Simulation summary

At the r2SCAN level, N-site Si (SiN) (site 1 of 4) in HfTi$_{5}$N$_{4}$O$_{6}$ in No. 8 (substitution level 1/12) shows a net spin moment of the cell of 1 μB and a largest spin moment on one atom of 0.282 μB. At the PBEsol level, neutral H in an interstitial position (H$_{i}$) in Li$_{2}$HfF$_{6}$ in No. 162 (27-atom supercell) shows a net spin moment of the cell of 1 μB. According to PBEsol, Ge-site Ga (GaGe) in K$_{3}$H$_{2}$GeNO$_{3}$ in No. 2 (substitution level 1/4) has a net spin moment of the cell of 1 μB and a largest spin moment on one atom of 0.430 μB. At the r2SCAN level, As substituting for O (3-fold site) in monoclinic HfO2 in P21/c (1 in 16) shows a net spin moment of the cell of 1 μB and a largest spin moment on one atom of 0.415 μB.